wurtzite GaN (P63mc), Sc on Ga's site next to a vacancy of Ga, charge -2, spin 1/2, about C1 symmetry, nucleus: Ga with 4 N at 1.92 to 1.96 Å, 1.92 Å from the atom with the most spin, the higher in isotropic coupling's size of 2 such by DD-PBE0 on HSE06 geometries -> ⁶⁹Ga nuclear quadrupole coupling eQV_zz/h 14.0 MHz, spin density integrated over the atom's Voronoi cell -0.004 electrons
beta-Ga2O3, Fe_Ga-Ge_Ga associate, charge +1, spin 5/2, on the Ga site with 4 O at a mean 1.84 Å and the Ga site with 6 O at a mean 2.00 Å, about C1 symmetry, nucleus: Ga with 4 O at 1.83 to 1.86 Å, 3.28 Å from the atom with the most spin by PBEsol on HSE06 geometries -> ⁶⁹Ga nuclear quadrupole coupling eQV_zz/h 13.9 MHz, spin density integrated over the atom's Voronoi cell 0.010 electrons